[r2SCAN with HSE06's shift] amorphous 39.8ZrO2-29.5MgO-13.6La2O3-17HfO2 (mol%) (remark: a learned potential made the glass): theoretical Tauc-plot optical bandgap = 5.40 eV, index of refraction (n) for 633 nm light = 2.033
[r2SCAN with HSE06's shift] a-Ge16Sn12Se72 (remark: a learned potential made the glass; this method failed a lab check: Tauc gap, between like materials): theoretical Tauc-plot optical bandgap = 1.49 eV